Simulation summary

Crystal  System  Theory  Remark  Result
V_Ge near the pseudomorphic Ge/Si(001) interface  0.7 Å into the Ge from interface 1, at a site bonded to 2 Ge + 2 Si  DFT-r2SCAN  one site in one model; one charge is only metastable; the same calculation in HSE06 missed its lab check  transition level above valence band of Ge (0/-1) -0.19 eV
interstitial H near the interface of GeO2 on Ge(111)  6.2 Å into the Ge from interface 1, bonded to 2 Ge at charge +1, bonded to 1 Ge at charge -1  HISS  one site in one model; a metastable level in HSE06; the same calculation in HSE06 missed its lab check  transition level above valence band of Ge (+1/0) 0.70 eV; transition level above valence band of Ge (0/-1) 0.36 eV
interstitial H near the HfO2/Ge(001) interface  1.2 Å into the Ge from interface 2, the lower (001) face of Ge against HfO2, bonded to 1 O at charge +1, bonded to 1 O at charge -1  DFT-HSE06  one site in one model; includes a wider rearrangement of the stack; the H stays a proton, with its electrons on the stack's own atoms; its depth differs with its charge; this method missed its lab check  transition level above valence band of Ge (+1/-1) 0.60 eV; transition level below conduction band of Ge (+1/-1) 0.07 eV; transition level above valence band of amorphous HfO2 (+1/-1) 2.40 eV; transition level below conduction band of amorphous HfO2 (+1/-1) 3.16 eV